First-principles data

According to one-shot HSE06 on r²SCAN+rVV10 orbitals and geometries, a (001)-oriented freestanding β-Ga2O3 (C2/m) film 6 cation layers thick (indexed on a 12.2 × 3.0 × 5.8 Å cell, 2×1 cell, with 4 H2O taken up on each face per 37 Å² cell) (remark: the same calculation in r2SCAN+rVV10 missed its lab check) has a surface energy σ (mean of both faces, relative to the crystal and free H2O at 0 K) of -0.69 J/m2 and a [E(slab + n H2O) − E(bare slab) − n E(H2O)]/n of -1.244 eV.
According to r²SCAN ΔSCF on r²SCAN+rVV10 geometries, a Ga atom (bonded to Cl) of gaseous gallium monochloride (GaCl) (isolated molecule) (remark: its lab check passed, but lacked some of these elements) has a XPS shift ΔEB of Ga 2p3/2 relative to Ga with 3 C neighbours in trimethylgallium vapour of 2.24 eV, an initial-state part of the Ga 2p3/2 shift (relative to Ga bonded to 3 C in gaseous GaMe3) of 1.31 eV and a final-state (screening) part of the Ga 2p3/2 shift (relative to Ga bonded to 3 C in gaseous GaMe3) of 0.93 eV.
According to r²SCAN+rVV10, wurtzite Ga0.75Sc0.25N with Al on 16.7% of the cation sites (stress-free, one quasi-random Ga28Sc12Al8N48 cell, lowest unconstrained path found for polarization reversal in 48 formula units) (remark: not checked against measurements) has a polarization switching barrier of 89.7 meV per formula unit.
According to r2SCAN meta-GGA, hydrogen interstitial (H_i) in amorphous In-Zn oxide with In:Zn = 1:1 (162-atom sample no. 4) (remark: a learned potential made the glass; not checked against measurements; the RPA puts such levels lower in energy; corrected for the glass's own relaxation) has a thermodynamic transition level (+1/-1) below EC (most favorable site per charge state, only hydride configurations at q = -1) of -1.36 eV and an EC − ε(+1/-1) with each charge state at its lowest-energy site of -0.94 eV.
At the RPBE-D3//r²SCAN+rVV10 level, atomic H adsorbed on α-cristobalite SiO2(101) with 4.9 Si-CH3 per nm² (coverage 0.61 per nm²) (remark: not checked against measurements; at best metastable, as a reacted form is lower in r2SCAN+rVV10) shows an adsorption energy (negative if bound) of -0.06 eV and an adsorption energy per half H2 molecule consumed, free H2 as reference of 2.23 eV.
At the optB86b-vdW on r²SCAN geometries level, Sn on Si's site in NiSi in Pnma (remark: not checked against measurements) shows a heat of solution of tin (references: bulk Sn and bulk Si) of 1.24 eV.
At the r²SCAN+rVV10 level, Pca2₁ Hf0.5Zr0.5O2 with 3.12% Y on cation sites and 1.56% H on anion sites (stress-free, one quasi-random Zr16Hf15YO63H cell, single domain, axis 1 the long one and 3 along the polarization as counted from fluorite) (remark: not checked against measurements) shows a piezoelectric stress coefficient e33 of -1.49 C/m², a piezoelectric stress coefficient e31 of -1.52 C/m², a piezoelectric stress coefficient e32 of -1.63 C/m², a piezoelectric stress coefficient e15 of -0.22 C/m² and a piezoelectric stress coefficient e24 of 0.66 C/m².
At the r²SCAN+rVV10//rev-vdW-DF2 level, the HCN* → CN* + H* step on the Si-terminated RhSi(011) slab (MnP prototype, axes b < a < c) (remark: not checked against measurements) shows a reaction energy with each species adsorbed separately of 0.00 eV.
According to RPBE, the Si adatom on Si-terminated A15 Mo3Si(210) (ideal cut, lowest-energy termination) (remark: not checked against measurements; this ideal face wouldn't be stable in equilibrium) has an effective energy of formation at 300 °C with respect to the bulk stoichiometric crystal of -1.24 eV.
According to PBEsol on HSE06 geometries, interstitial H next to interstitial H in monoclinic HfO2 in P21/c (charge +1, spin 1/2, about C1 symmetry, nucleus: H with 1 O at 0.98 Å and 1 Hf at 2.37 Å, part of the defect, 2.37 Å from the atom with the most spin) (remark: this charge is never the stable one) has an isotropic component of the ¹H hyperfine tensor of 6.57 MHz, a ¹H dipolar hyperfine coupling T (A∥ = a_iso + 2T) of 1.66 MHz and a Voronoi spin population of the atom of 0.012 electrons.
At the scalar-relativistic MP2 level, the S + As system (two neutral atoms in free space) (lowest electronic state found, relative to the separate atoms) (remark: not checked against measurements) shows an interaction energy ΔE_int at 0.4 Å of 1914.6 eV, an interaction energy ΔE_int at 0.45 Å of 1411.2 eV, an interaction energy ΔE_int at 0.5 Å of 1057.1 eV, an interaction energy ΔE_int at 0.6 Å of 582.2 eV, an interaction energy ΔE_int at 0.7 Å of 335.4 eV and an interaction energy ΔE_int at 0.8 Å of 206.8 eV.
At the r²SCAN+rVV10 level, 5L-MoS2 in the AbA/CaC/AcA/CbC/BcB stacking configuration (sites lettered from the bottom, anions in capitals) (remark: not checked against measurements) shows a computed electronic band gap of 1.11 eV.
According to r²SCAN (VASP), substitutional Zr on the Si site at the (6,2) double Shockley stacking fault on the (0001) plane in silicon carbide in P6_3mc (4H polytype, Zhdanov numbers counted towards the Si face, charge 0) (remark: not checked against measurements) has a segregation energy E_seg from a cubic site in the bulk to the site nearest the stacking-fault plane (negative values indicate attraction) of 0.218 eV and an energy of segregation from the cubic site of the bulk crystal to the preferred site close to the fault (negative when bound) of 0.211 eV.
According to r²SCAN ΔSCF, a Ga atom (with a share of the trapped electrons; neighbours O at 1.96, 1.96 and 1.96 Å; nearest metal In at 2.67 Å; 1.53 Å from the defect) at an O vacancy holding one H (charge -1; as H on metal; the missing O was bonded to 1 In and 2 Ga; nearest metals Ga at 1.5 Å, In at 1.6 Å, Ga at 2.3 Å, Ga at 3.3 Å and Zn at 3.6 Å) in amorphous In-Ga-Zn-O (In:Ga:Zn = 1:4:1) (remark: not checked against measurements; a learned potential made the glass; metals trap two of the electrons, and in HSE06 such forms are almost never as stable as charge +1; without the cell's charged background, about 0.2 eV higher per unit of positive charge) has a ΔEB(Ga 2p) with respect to the pristine-film Ga average of 0.17 eV.
At the transition-state theory on r²SCAN-D4//PBE0-D3(BJ) level, the gas-phase reaction GaH2(OiPr) → GaH3 + Me2CO (remark: not checked against measurements; the saddle lies below the separated products) shows a base-10 logarithm of the high-pressure limiting rate constant (in s⁻¹) at 200 °C of 2.2, a base-10 logarithm of the high-pressure limiting rate constant (in s⁻¹) at 300 °C of 4.1 and a base-10 logarithm of the high-pressure limiting rate constant (in s⁻¹) at 400 °C of 5.5.
According to CCSD(T)//ωB97X-D3(BJ), the dissociation of an isolated Mg(allyl) molecule into atomic magnesium and an allyl radical (remark: not checked against measurements) has a bond dissociation energy at 0 K of 0.58 eV.
At the scalar-relativistic CCSD(T) level, the As + Ru system (two neutral atoms in free space) (lowest electronic state found, head-on collision, by centre-of-mass energy) (remark: not checked against measurements) shows a r_min(E = 1000 eV) of 0.626 Å and a r_min(E = 3000 eV) of 0.4531 Å.
At the r²SCAN+rVV10 level, a shorted metal-ferroelectric-metal structure of Pca2_1 Hf0.5Zr0.5O2(111) with Ru(0001) as top and bottom electrodes (6 cation planes thick, ordered alloy, hcp Ru strained to fit the film, abrupt single-domain model, polarization counted from cubic fluorite, polarized from bottom to top, with one O vacancy just under cation plane 2 from the bottom (by its place in the cubic fluorite), on a site that is threefold in the bulk, one per 45 Å², neutral cell) (remark: not checked against measurements; the defect is spread over several sites) shows a nearest Zr-to-vacancy distance (relaxed) of 2.40 Å, a nearest O-to-vacancy distance (relaxed) of 1.48 Å and a nearest Hf-to-vacancy distance (relaxed) of 2.09 Å.
At the optB88-vdW//rev-vdW-DF2 level, Al(Me-amd)(CH3)2 adsorbed on Al/Sc-terminated Al3Sc(111) (Me-amd: N,N'-dimethylacetamidinate) (remark: the same calculation in rev-vdW-DF2 missed its lab check on binding energies) shows a G_ads (harmonic), 10 Pa, 200 °C of 0.27 eV, a G_ads (harmonic), 10 Pa, 300 °C of 0.61 eV and a G_ads (harmonic), 10 Pa, 400 °C of 0.95 eV.
According to HSE06+rVV10 on r²SCAN+rVV10 geometries, one copper atom on an unsupported GaS monolayer with one sulfur vacancy on the upper side (remark: the same calculation in r2SCAN+rVV10 missed its lab check) has an E_ads at the most favorable site, referenced to the isolated atom, positive for binding of 2.51 eV, a transition-state energy relative to the isolated atom, for passage through the sheet of -0.77 eV, an energy of the most strongly bound site measured from the adatom state on the pristine sheet of -1.86 eV and an energy of the penetration transition state referenced to the adatom on the pristine sheet of -0.11 eV.
According to transition-state theory on rev-vdW-DF2//r²SCAN+rVV10, the reaction Ru(EtCp)2 → C14H17Ru* + H* (by C-H scission; Ru(EtCp)2 = bis(ethylcyclopentadienyl)ruthenium) on native oxide of molybdenum, modeled as amorphous MoO3 with 4.1 OH per nm² (1.46 nm² cell, gas at 10 Pa) (remark: this method missed its lab check on sticking probabilities; a by-product's leaving isn't counted; a lower path may exist; an electron probably moves on adsorption; its electronic state is in doubt; one patch of a glass that a learned potential made; the adsorbed molecule is an ion; the product can fall back, so it assumes a further step that takes 1 s; with estimated vibrations) has a log10 of the net rate per site in s⁻¹ at 150 °C, for this reaction in the absence of competing ones of -5.0, a log10 of the net rate per site in s⁻¹ at 250 °C, for this reaction in the absence of competing ones of -5.3, a log10 of the net rate per site in s⁻¹ at 350 °C, for this reaction in the absence of competing ones of -6.6 and a log10 of the net rate per site in s⁻¹ at 450 °C, for this reaction in the absence of competing ones of -7.6.
According to ωB97M-V/SMD//B3LYP-D4, the aqueous Si(OH)3-OSi(OH)3 + H2PO4⁻ reaction (Si–O cleavage, SiO2 cluster model) (3 further explicit waters, etchant at 1 mol/L, associative path) (remark: this method missed its lab check) has an electronic energy ΔE of the prereaction complex referenced to the free reactants of -81.5 kJ/mol, an electronic energy of the first transition state (Si-O bond formation) relative to the separated reactants of -36.5 kJ/mol, an electronic energy of the intermediate (IM, adduct) relative to the separated-reactant asymptote of -43.9 kJ/mol, a ΔE(TS2, Si–O cleavage + H transfer) vs. separated reactants of -16.1 kJ/mol and an electronic energy of the product complex relative to the isolated reactants of -73.6 kJ/mol.
According to transition-state theory on rev-vdW-DF2//r²SCAN+rVV10, the reaction Ru(tmm)(CO)3 → Ru(tmm)(CO)2* + CO* (Ru(tmm)(CO)3 = tricarbonyl(trimethylenemethane)ruthenium) at a full inhibitor layer of ethanethiol (bound by EtSH → C2H5S* + ½ H2; 6.3 per nm²), less one molecule per cell, on bare Ru(0001) surface (1.57 nm² cell, gas at 10 Pa) (remark: not checked against measurements; a spectator ligand has slipped on or left its metal; from a constrained structure, not a true saddle; the inhibitors move aside, over an unknown barrier; the product can fall back, so it assumes a further step that takes 1 s; the top may be a constrained point on the way into the layer; with estimated vibrations) has a log10 of the net rate per site in s⁻¹ at 150 °C, for this reaction in the absence of competing ones of -21.9, a log10 of the net rate per site in s⁻¹ at 250 °C, for this reaction in the absence of competing ones of -18.4 and a log10 of the net rate per site in s⁻¹ at 350 °C, for this reaction in the absence of competing ones of -17.6.
At the ωB97X-D3(BJ) level, the reactant complex of the gas-phase protolysis Pt(acac)2 + HCOOH → Pt(HCOO)(acac) + Hacac (singlet; Hacac: acetylacetone (enol), acac: acetylacetonate) shows a distance between the Pt and O atoms whose bond is broken in the reaction of 1.99 Å, a Mayer bond order of the Pt–O bond broken in the reaction of 1.15, a distance between the H and O atoms whose bond is broken in the reaction of 0.99 Å, a Mayer bond order of the H–O bond broken in the reaction of 0.91, a platinum–oxygen distance for the bond that the reaction forms of 4.02 Å and a platinum-oxygen bond order from Mayer analysis for the bond that the reaction forms of 0.00.
At the PBE0-D3(BJ)/SMD//B3LYP-D4 level, the aqueous Si(OSiH3)F2-OSiH3 + HF2⁻ reaction (Si–O cleavage, SiO2 cluster model) (3 further explicit waters, etchant at 1 mol/L, associative path) (remark: this method missed its lab check; in ωB97M-V/SMD it lies below a neighboring minimum, so is no barrier from that side) shows a ΔG‡(TS1) vs. separated reactants (Si–F formation, 25 °C) of 33.9 kJ/mol.
According to r²SCAN+rVV10, a substrate-free ZrO2 film 6 cation layers thick, cut parallel to the (100) plane of the antipolar Pbca crystal (indexed on a 10.1 × 5.3 × 5.1 Å cell, at +1.5% biaxial strain, bare) (remark: not checked against measurements) has an ECoN in cation layer 1 from the surface (mean of both sides) of 5.3, an ECoN in cation layer 2 from the surface (mean of both sides) of 6.8 and an ECoN in cation layer 3 from the surface (mean of both sides) of 6.8.
According to harmonic transition-state theory on rev-vdW-DF2, the reaction CH3O* → HCHO* + H* on Si-terminated C49-TiSi2(021) (axes a < c < b) (remark: this method missed its lab check on barriers) has a lg(k_fwd/s⁻¹) at 200 °C of -4.3, a lg(k_fwd/s⁻¹) at 300 °C of -1.5 and a lg(k_fwd/s⁻¹) at 400 °C of 0.5.
According to transition-state theory on optB88-vdW//r²SCAN+rVV10, tetrakis(dimethylamido)hafnium adsorbed on a full inhibitor layer of bis(dimethylamino)dimethylsilane (bound by SiMe2(NMe2)2 + H* → SiC4H12N* + C2H7N; 1.4 per nm²), less one molecule per cell, on model native oxide of Cu: Cu2O(100), bridging OH coverage 5.6 per nm² (1.43 nm² cell, gas at 10 Pa) (remark: not checked against measurements; with estimated vibrations) has a common logarithm of the fraction of sites occupied by the intact molecule at equilibrium at 250 °C, disregarding reactions of -3.9.
According to optB88-vdW//r²SCAN+rVV10, the reaction Ru(tmm)(CO)3 → Ru(tmm)(CO)2* + CO* (Ru(tmm)(CO)3 = tricarbonyl(trimethylenemethane)ruthenium) at a full inhibitor layer of trichloro(propyl)silane (bound by Si(nPr)Cl3 → SiC3H7Cl2* + Cl*; 2.0 per nm²), less one molecule per cell, on bare Cu(111) (1.48 nm² cell) (remark: not checked against measurements; the inhibitors move aside, over an unknown barrier) has a reaction energy to the adsorbed products, relative to the separated reactants of -1.03 eV.
At the r2SCAN meta-GGA level, an O atom (bonded to 3 Ga and 1 Zn; to 3 Ga without the defect; 2.60 Å from the defect) at an O vacancy holding two H (charge 0; as two H on metals; the missing O was bonded to 1 Ga and 3 Zn; nearest metals Ga at 1.8 Å, Zn at 2.0 Å, Zn at 2.2 Å, Zn at 2.2 Å and Ga at 3.0 Å) in amorphous In-Ga-Zn oxide (In:Ga:Zn = 1:3:2) (remark: not checked against measurements; a learned potential made the glass; with the core hole its sign may differ) shows an initial-state ΔBE(O 1s) vs. the O mean in the defect-free film of 0.27 eV and an initial-state ΔBE(O 1s) vs. the same atom without the defect of -0.27 eV.
According to DFT-LDA, wurtzite AlN with Mg on 8.33% of the cation sites and Si on 8.33% of the cation sites ((0001) film at +3% biaxial strain, one quasi-random Al40Mg4Si4N48 cell, single domain) (remark: the same calculation in r2SCAN+rVV10 missed its lab check) has a d33,f (clamped film, out-of-plane) of 9.19 pm/V.
According to r2SCAN meta-GGA, InP (F-43m) with Be replacing 3.7% of the In atoms (7.3×10²⁰ cm⁻³) (periodic array of neutral dopants, at the undoped r2SCAN+rVV10 lattice, no spin-orbit coupling) (remark: not checked against measurements) has an EV − EF (undoped host with the same number of holes in jellium) of 0.195 eV.